Q: What does r²SCAN give for Mn3Fe3PtCo [P4mm]?
A: The density of states N(E) averaged over approximately E_F ± 0.4 eV is 0.704 states/eV per atom, the electron spin polarization in an energy window around E_F is -58.77 % and the largest on-site spin moment is 3.755 μB.

Q: What does LDA give for an isolated sheet of TaMn2S6 [No. 12] (layer count 2)?
A: The work function Φ is 5.8 eV.

Task: estimate the GGA-PBEsol result for the point defect O_S (site 1 of 3) in wurtz-stannite Ag2CdSiS4 (site fraction 1/16).
Answer: ΔE_sub -1.5 eV

Task: estimate the HSEsol result for LaMnFeSi2 [No. 119].
Answer: density of states N(E) averaged over approximately E_F ± 0.4 eV 0.393 states/eV per atom, electron spin polarization in an energy window around E_F -30.51 % and largest on-site spin moment 3.794 μB

Task: estimate the r²SCAN result for Y7ScO12 [No. 6].
Answer: density 5.652 g/cc, average nearest-neighbor distance 2.232 Å, unit-cell edge length a 5.936 Å, cell length b 3.283 Å, cell length c 12.95 Å and β (conventional cell) 90.48 °

Q: What does r²SCAN give for the neutral point defect Vac_V in Ta4V3 [No. 191] (28 atoms per supercell)?
A: The density of states N(E) averaged over approximately E_F ± 0.4 eV is 0.987 states/eV per atom.

Task: estimate the r2SCAN+SOC result for the neutral point defect Pt_Sn in Sn2PtSe6 [No. 162] (27-atom supercell, elemental reference states) (remark: doubtful: it includes the strain energy of another functional's geometry).
Answer: E_form 0.0 eV

Q: What does LDA give for the neutral point defect V_In (site 1 of 5) in ordered In0.625Al0.375As [No. 6] (32-atom supercell, elemental reference states) (remark: doubtful)?
A: The E_form is 3.1 eV.

Q: What does WC give for wolframite-type GaNbO4 (010) (film thickness 5.6 Å) (remark: doubtful: it includes the strain energy of another functional's geometry)?
A: The E_surf is 0.7 J m-2.

Q: What does HSE12 give for La2IrIn8 [No. 123]?
A: The density of states N(E) averaged over approximately E_F ± 0.4 eV is 0.316 states/eV per atom.

Q: What does r²SCAN give for Ba2SnO4 [Ama2]?
A: The conduction-band effective mass is 0.43 mₑ.

Task: estimate the GGA-PBEsol result for Ti5MoZn4 (110) [No. 123] (film thickness 4.5 Å).
Answer: density of states N(E) averaged over approximately E_F ± 0.2 eV 1.364 states/eV per atom

Q: What does OFR2 give for V substituting for Ti (site 3 of 3) in Mg2HfTi3O10 [Cm] (16.7% V)?
A: The net spin magnetization integrated over the cell is 0.999 μB and the largest on-site spin moment is 0.930 μB.

Task: estimate the HISS result for CoPdNi3 [No. 8].
Answer: density of states N(E) averaged over approximately E_F ± 0.2 eV 0.283 states/eV per atom, electron spin polarization in an energy window around E_F -26.46 % and largest on-site spin moment 2.271 μB

Q: What does HSE give for the (110) surface of Ti6Ni2N [C2/m] (11.4 Å film)?
A: The computed band-gap energy is 0.0 eV.

Q: What does MEAM (force field) give for Co3Cu4 [No. 107]?
A: The polycrystalline shear modulus in the Voigt-Reuss-Hill approximation is 65.71 GPa, the Young's modulus (Voigt–Reuss–Hill average) is 173.9 GPa, the C11 is 265.2 GPa, the C12 is 84.80 GPa, the C13 is 136.8 GPa and the C33 is 226.0 GPa.